Simulation summary

substitutional Sc at the Al site in an amorphous Al₂O₃ stack between Mo(110) electrodes with 6.2 extra O/nm², 2.4 Å from the outermost electrode plane at interface 1, site bonded to 5 O, 8.9×10¹³ cm⁻² | HSE06 (remark: one site in one model) | Bader electron transfer from the defect to the electrode: 0.05 | charge state of the Sc atom by Bader charge partitioning: 2.07 e
titanium on the hafnium site in an amorphous HfO₂/amorphous SiO₂ stack between TiN(001) electrodes with 1.7 excess oxygen atoms per nm², 11.4 Å from the electrode's outer plane at interface 1 (with the amorphous HfO2) and 0.8 Å from the boundary between the oxides, in the amorphous HfO2, at a site bonded to 6 O, 8.6×10¹³ per cm² | r2SCAN (remark: one site in one model) | Bader electron transfer from the defect to the electrode: -0.52 | charge state of the Ti atom by Bader charge partitioning: 2.02 e | d(Ti–O), shortest bond of the Ti atom: 1.840 Å